[r2SCAN+rVV10] restructured a-Al2O3 with OH groups after adsorption of 1.8 HF molecules per nm², 1.11 nm² surface cell (remark: a rebuilt layer, which a real surface needn't reach; from a provisional projection; one patch of a glass that a learned potential made): average H–O ICOHP of added H bonded to 1 O = -9.27 eV, average H–O ICOBI of added H atoms coordinated to 1 O = 0.78
[transition-state theory on optB88-vdW//r2SCAN+rVV10] bare ruthenium(0001), thiophene adsorbed, at a gas pressure of 10 Pa, in a 1.01 nm² simulation cell (remark: not checked against measurements): log10 of the equilibrium fractional coverage by the intact molecule at 250 °C, ignoring reactions = 0.0
[hybrid DFT (HSE06)] N_O defect in amorphous InGaZnO4 with a low mass density of 5.24 g cm⁻³, on a fourfold-coordinated O site with Ga (1.86, 1.90 Å) and Zn (2.03, 2.27 Å) neighbors in the defect-free host (remark: a learned potential made the glass; not checked against measurements, and a related check on crystals missed; one site in one model): ΔE_rxn of O vacancy filling (½N2 reference, charge 0 → -1, EF = EC, negative when favored) = -0.80 eV, ΔE_rxn of O vacancy filling (½N2 reference, charge +2 → -1, EF = EC, negative when favored) = -0.40 eV
[PBE0-D3(BJ)] the gas-phase reaction ZrCl3I → ZrCl2I + Cl: Zr-Cl internuclear distance to the outgoing ligand in the undissociated reactant = 2.313 Å, total WMBO to the leaving ligand = 1.07, reciprocal of the compliance constant of the bond that breaks = 250 N/m, q_Bader(LG), reactant (LG = leaving group) = -0.59 e, electronic dissociation energy to unrelaxed fragments = 500 kJ/mol
[LAK + Landauer transport] Sn at the Σ5 (210)[001] symmetric tilt grain boundary of Ir (fcc), substituted for Ir, areal solute concentration 3.03 atoms/nm² (remark: the same calculation in r2SCAN missed its lab check on pure metals' clean boundaries; may not be converged): excess specific resistance relative to the clean boundary = 0.189 fΩ m², RA = 0.674 fΩ m², average electron reflection coefficient = 57.6 %, area-normalised Landauer conductance, G/A = 0.8552 ×10¹⁵ S/m²
[harmonic transition-state theory on RPBE//rev-vdW-DF2] fragmentation of surface-bound SiH3SiH2SiH2 into SiH2SiH2 and SiH3 adsorbates on ZrSi2(021) (Si as the terminating layer, unit cell edges c < a < b): log10(kf/s⁻¹) at 200 °C = 8.2, log10(kf/s⁻¹) at 300 °C = 9.0, log10(kf/s⁻¹) at 400 °C = 9.6, common logarithm of the rate constant of the back reaction in s⁻¹ per site, at 300 °C and unit coverages = -2.9
[r2SCAN+rVV10 with PBEsol's Born charges and ε∞] perovskite-type SrTiO3 in which calcium replaces 3 of the strontium atoms in 8 formula units, one quasi-random cell, stress-free, space group Pm, pseudocubic axes a ≤ b ≤ c, single domain at 0 K and fixed strain (remark: this method missed its lab check; the perovskite cell's tilts and polarity may come from its cation order; a very soft mode makes the permittivity uncertain along one axis; the cell is polar, so this may be a frozen ferroelectric's response; omits the quantum motion that keeps real SrTiO3 non-polar): smallest principal component of the static permittivity tensor = 99.1, middle eigenvalue of the static dielectric tensor = 202, highest principal value of the static permittivity tensor = 485
[harmonic transition-state theory on RPBE//rev-vdW-DF2] ligand dissociation step Al[MeC(NiPr)2](CH3)2* → Al(CH3)2* + MeC(NiPr)2* on the Al/Co-terminated (110) facet of CoAl, iPr-amd: N,N'-diisopropylacetamidinate: common logarithm of the rate constant of the back reaction in s⁻¹ per site, at 300 °C and unit coverages = 8.8, log10 of the reaction probability per gas-surface collision at 300 °C = -19.7
[DD-RSH-CAM] Al7BN8 (Cm), interstitial Mg, an ordered alloy: r_min(Mg–N), charge state q = +2 = 1.91 Å
[r2SCAN+rVV10] Ga-doped layered hexagonal Al0.75Sc0.25N (8.33% of cation sites, layers held flat), in-plane lattice fixed to that of wurtzite (0001) at -1% biaxial strain, one Al32Sc12Ga4N48 special quasirandom structure (remark: not checked against measurements): lattice constant a = 3.191 Å, lattice constant c = 4.565 Å
[harmonic transition-state theory on rev-vdW-DF2] bond-breaking step that turns adsorbed PF2 into adsorbed PF plus fluorine adatom on Co/Si-terminated CoSi(100) (remark: this method missed its lab check on barriers): log10(kf/s⁻¹) at 200 °C = 9.6, log10(kf/s⁻¹) at 300 °C = 10.2, log10(kf/s⁻¹) at 400 °C = 10.7, common logarithm of the rate constant of the back reaction in s⁻¹ per site, at 300 °C and unit coverages = 6.2
[ωB97M-V//r2SCAN+rVV10] GaEt3 adsorbed on hydroxylated hexagonal La2O3(0001), with 10.0 OH per nm², molecularly adsorbed at 0.83 per nm² (remark: not checked against measurements; one of several forms of this termination; the surface is metastable, as it has a lower form): binding energy to the surface (negative if bound) = -1.75 eV
[HSE06 on r2SCAN+rVV10 geometries] 2D NbOI2 (monolayer, NbOI2 prototype), under -4% biaxial strain, relaxed from a polar initial structure (remark: not checked against measurements; it has no polar well): Γ-point valence band edge referenced to the upper vacuum level = -5.485 eV, EC(Γ) − E_vac,top = -4.173 eV
[ωB97M-V/C-PCM//B3LYP-D4] aqueous reaction Si(NHSiH3)2(OH)-NHSiH3 + F⁻ + NH4⁺ (Si–N cleavage, silicon nitride cluster model), associative route in 1 M pre-associated etchant with 3 extra explicit solvent waters (remark: this method missed its lab check): reactant-complex free energy at 25 °C, referenced to the free reactants = 20.6 kJ/mol, relative Gibbs energy of TS1 (Si-F formation, 25 °C, separated reactants taken as zero) = 90.0 kJ/mol, Gibbs free energy of the intermediate (adduct) relative to the separated reactants at 25 °C = 18.2 kJ/mol, Gibbs energy of the Si–N cleavage transition state (TS2) at 25 °C measured from the reactants at infinite separation = 23.1 kJ/mol, free energy of the product complex with respect to the isolated reactants at 25 °C = 3.1 kJ/mol
[DFT (r2SCAN)] SiC (P63mc), S on C's site at the Si core of the basal 90° Shockley partial, 4H polytype, Burgers vector 1/3⟨1-100⟩, line along ⟨11-20⟩, glide plane (0001), core structure: glide set, with the double-period reconstruction, one defect per 12.3 Å of line (remark: this method missed its lab check in Si): dislocation binding energy of the defect with charge +2, positive if attractive = 1.32 eV, dislocation binding energy of the defect with charge +1, positive if attractive = 1.35 eV, dislocation binding energy of the defect with charge 0, positive if attractive = 1.52 eV
[scalar-relativistic Hartree-Fock] single gas-phase pair of neutral B and F atoms, collision treated classically, repulsive wall only, lowest state found, as a function of relative translational energy (remark: not checked against measurements): momentum-transfer cross section at 100 eV = 1.16 Å², momentum-transfer cross section at 300 eV = 0.624 Å², momentum-transfer cross section at 1000 eV = 0.219 Å², momentum-transfer cross section at 3000 eV = 0.0710 Å²
[scalar-relativistic LDA] single gas-phase pair of neutral Al and Mn atoms, lowest-energy state found, with respect to the isolated atoms (remark: not checked against measurements): two-body interaction energy at 0.45 Å separation = 901.7 eV, two-body interaction energy at 0.5 Å separation = 663.6 eV, two-body interaction energy at 0.6 Å separation = 386.0 eV, two-body interaction energy at 0.7 Å separation = 241.8 eV, two-body interaction energy at 0.8 Å separation = 153.7 eV, two-body interaction energy at 0.9 Å separation = 95.10 eV
[TASK on r2SCAN geometries] crystalline InGaZnO4 (R3m) at a substitutional H doping level of 1.4×10²¹/cm³ (O-site fraction 2.78%), crystal with Ga and Zn in separate layers, periodic array of neutral dopants, site beside 1 Ga and 3 Zn, at the undoped r2SCAN lattice, site symmetry m, no spin-orbit coupling (remark: not checked against measurements): Fermi level relative to the conduction band minimum in the rigid-band model of the undoped host with the same number of electrons = 1.249 eV, rigid-band DOS at EF of the host at the same n-type carrier concentration = 2.1e+21 per eV per cm³
[RPBE] fluorite-type CoSi2, Sb(Si) defect (remark: not checked against measurements): relaxation volume ΔV_rel = 10.7 Å^3, dE_f/dε for biaxial strain in the (001) plane, tension positive = -85 meV/%, strain coefficient of the formation energy for uniaxial stress along [100], tension positive = -26 meV/%
[PBEsol (partly with r2SCAN force constants) + T-matrix and Boltzmann transport] wurtzite AlN, Hf(Al) defect, q = +1, defect density 1×10²⁰ cm⁻³, RTA at 300 K, without phonon-carrier scattering (remark: the same calculation in r2SCAN missed its lab check on dopants that give free carriers; the defect's scattering is probably a little low): 50% accumulation frequency of the lattice thermal conductivity = 7.0 THz, MFP below which phonons contribute 50% of the lattice thermal conductivity = 43 nm
[r2SCAN+rVV10] Si(111):H with one H per top Si, etch step (*Si)SiBr3 + Br(g) → *Si• + SiBr4(g) (Br• breaking the last Si-Si back bond), 1.15 nm² surface cell (remark: not checked against measurements; without the halogen atom's spin-orbit coupling): energy of adsorption before the reaction step (negative if bound) = -0.35 eV, reaction energy from the separated reactants to the separated products = -0.95 eV
[r2SCAN with a full core hole] amorphous InGaZnO_x (In/Ga/Zn molar ratio 1/1/2), O atom (neighbours Ga at 1.80 Å (which has 4 O), Ga at 2.06 Å (6 O), In at 2.11 Å (5 O); 3.51 Å from the defect) at an O vacancy (charge 0; the missing O was bonded to 1 In, 1 Ga and 2 Zn; nearest metals Zn at 1.6 Å, Zn at 1.7 Å, In at 2.1 Å, Ga at 2.9 Å and Ga at 3.7 Å), broadening width 1 eV, energies corrected to reproduce the experimental peak in ZnO (remark: not checked against measurements; a learned potential made the glass; includes a lasting rearrangement of the glass): oxygen K-edge photoabsorption cross section at peak 1 of 4 = 0.83 Mb, σ_abs at O K-edge peak 2 of 4 = 1.02 Mb, oxygen K-edge X-ray absorption cross section at peak 3 of 4 = 0.65 Mb, O K-edge NEXAFS peak height (absolute cross section, 4th of 4 peaks) = 0.52 Mb
[r2SCAN+rVV10] rhombohedral Sb2Te3 (R-3m), S on Te's site, on the 6c site with 3 Sb neighbours at a mean 3.00 Å: r_min(S–Sb), charge state q = 0 = 2.67 Å, distance of the S atom from the lattice site, charge 0 = 0.47 Å
[ωB97M-V//PBE0-D3(BJ)] gas-phase reaction cyclo[CH(SiI3)CHCHCHCH] → cyclo[C(SiI2)CHCHCHCH] + HI (remark: not checked against measurements): enthalpy change for the reaction at 298 K = 269.6 kJ/mol
[r2SCAN + Boltzmann transport with a constant mean free path] V (No. 229), structure optimized with r2SCAN (remark: this method missed its lab check): apparent Hall density at T = 295 K based on the magnitude of the average RH = 9.01 ×10²² cm⁻³, 295 K Hall mobility per nm of MFP = 1.96 cm2/V·s
[HSE06 at r2SCAN's lattice] β-Si3N4 (P63/m), C on Si's site next to Hf on Si's site, charge -1, C1 but nearly Cs symmetry: minimum C-N bond distance at the defect site = 1.379 Å
[rev-vdW-DF2//r2SCAN+rVV10] amorphous SiO2 surface with an OH density of 4.1 nm⁻², reaction O-H* + MoCl5 → O-MoCl4* + HCl at a full inhibitor layer of benzotriazole (bound by benzotriazole + OH* → C6H4N3* + H2O; 2.1 per nm²), 1.45 nm² supercell (remark: not checked against measurements; one patch of a glass that a learned potential made; the slab has a lower form): ETS − E(separated reactants) = 0.13 eV, activation energy Ea referenced to the adsorbed state = 0.91 eV, change in transition-state energy due to the inhibitor (inhibited − uninhibited, most favorable site on each) = 0.44 eV, reaction energy with the products still adsorbed, referenced to the separated reactants = -0.05 eV, reaction energy from the separated reactants to the separated products = -0.08 eV
[transition-state theory with Eckart tunneling on ωB97M-V//ωB97X-D3(BJ)] reaction of BBr3 with HCl to form BBr2Cl and HBr in the gas phase (remark: this method missed its lab check on rates): high-pressure-limit log₁₀(reaction efficiency per collision) at 100 °C = -15.5, high-pressure-limit log₁₀(reaction efficiency per collision) at 200 °C = -13.0, high-pressure-limit log₁₀(reaction efficiency per collision) at 300 °C = -11.3, high-pressure-limit log₁₀(reaction efficiency per collision) at 400 °C = -10.1
[B2GP-PLYP-D3(BJ)//ωB97X-D3(BJ)] gaseous ZrF4, name: zirconium tetrafluoride: VIE = 15.05 eV
[rev-vdW-DF2] I* on Si-terminated C54-TiSi2(111) (Si precoverage 8.8 nm⁻²), surface cell area 1.36 nm²: net Bader charge of the adsorbate = -0.41 e, ΔΦ_ads = 0.01 eV, highest-frequency harmonic mode of the adsorbate = 134 cm^-1
[DFT (r2SCAN)] zinc blende SiGe, B(i) defect, alloy with ordered site occupancies, energetically preferred defect structure taken separately for each charge (remark: not checked against measurements): (+/-) defect level above the top of the valence band = 0.44 eV, pressure derivative of the (+1/-1) level position above the valence-band maximum = 9 meV/GPa, pressure coefficient of the (+1/-1) transition level relative to the conduction band, as depth below the CBM = -26 meV/GPa
[DD-RSH-CAM] zinc blende ZnTe, Ni(i) defect (remark: a lower state may be missing; this method missed its lab check on levels): no-phonon line energy for electron trapping by the defect in charge state +2 = 2.06 eV, lattice relaxation energy for electron capture by the +2 charge state = 0.14 eV, mean phonon energy ħω for electron capture at q = +2 = 26 meV, classical barrier for nonradiative electron capture in the +2 charge state = 6.36 eV, PL band maximum ħω_max for radiative capture of a CBM electron in charge state +2 = 1.91 eV, 300 K emission peak width (FWHM) for capture of a CBM electron by the +2 charge state = 0.21 eV